DFT results

SnSi4C5 (#156), V_C^0 (site 4 of 5), 30-atom simulation cell; DFT-PBE (remark: doubtful); total spin magnetic moment of the cell 0.401 μ_B; maximum atom-resolved spin moment 0.036 μ_B